Calculated properties

## Pb₂SSe [No. 123], +2% strain along [001], no Poisson relaxation
MACE-MPA-0 (machine-learned potential) results
lowest zone-centre optic mode frequency (negative when imaginary): -64.78 1/cm